DFT results

Q: What does HSE06 with spin-orbit coupling give for K2PdI2Br4 in Imm2?
A: The HSE06 conduction-band-edge Rashba constant is 0.16 eV Å, the single-axis share of the spin texture at the conduction band minimum in HSE06 is 96 %, the HSE06 overall share of conduction-band-edge spins along a single axis is 60 %, the valley splitting Δ_v of the valence band edge at the HSE06 level is 0.000 meV and the HSE06+SOC band gap indirectness (E_dir − E_g) is 0.19 eV.